PbSrCu2Lu2S6 in Amm2, ε = +1.5% along [100], all other strain components zero by HISS -> electron effective mass 0.61 m_e
Hg3BeS4 in P-43m by rSCAN -> electron effective mass 0.11 m_e
Bi2LaO4Cl in P4/mmm, -0.5% (001) biaxial strain by PBEsol+D3(BJ)-ATM -> electron effective mass 0.25 m_e
Pb3Mg2Se2Te3 in Immm by GGA-PBEsol -> electron effective mass 0.27 m_e
β-GaS, +2.25% shear deformation between [11-20] and [1-100] by rev-vdW-DF2 (remark: doubtful) -> electron effective mass 0.40 m_e
C7H6N4O in P-1 by LDA (remark: doubtful) -> electron effective mass 5.58 m_e
C4H6N4O3S2 in P-1, at a pressure of 2 GPa by r²SCAN+D3(BJ) (remark: doubtful: the cell isn't fully relaxed) -> electron effective mass 2.63 m_e
Rb6OSe2 in P-3m1 by MVS -> electron effective mass 0.36 m_e
C5FeO5 in C2/c by rVV10 -> electron effective mass 4.64 m_e
TaInO4 in Cmcm by r²SCAN -> electron effective mass 0.58 m_e
ScB3N4 in Cm by HSE06 -> electron effective mass 0.78 m_e
VAg2PO6 in C2/m, -1% (100) biaxial strain by GGA-PBEsol (remark: doubtful) -> electron effective mass 3.06 m_e
H3GaNF3 in Aem2, +0.75% (010) biaxial strain by r²SCAN -> electron effective mass 0.53 m_e
AuLiRb2H6 in I4/mmm by GGA-PBEsol -> electron effective mass 0.85 m_e
C6N6O3 in P21 by r²SCAN+D3(BJ) -> electron effective mass 2.65 m_e
Sb2S3 in R-3c, at a pressure of 1 GPa by LDA -> electron effective mass 0.27 m_e